Calculations on titanium tungsten oxide (TiWO4) (Cmmm, #65) (ε_biax = +2.4% in the (001) plane, all other strains zero) with r2SCAN yield a DOS near E_F (about ±0.2 eV) of 0.644 states/eV per atom.

Calculations on hexagonal HfB2 (+1.6% [0001] uniaxial strain, lateral dimensions fixed) with r2SCAN yield a DOS near E_F (about ±0.2 eV) of 0.097 states/eV per atom, an elastic strain energy of 3.495 meV per atom and a uniaxial tensile stress (negative in compression) of 7.214 GPa.

Calculations on Hg1 Pb1 Se1 Te1 (R3m, #160) with PBE yield a DOS near E_F (about ±0.2 eV) of 0.268 states/eV per atom and an average electron speed at the Fermi level of 5.986 10⁵ m/s.

Calculations on LaNi2Sn2 intermetallic (I4/mmm, #139) with r2SCAN yield a DOS near E_F (about ±0.2 eV) of 0.719 states/eV per atom.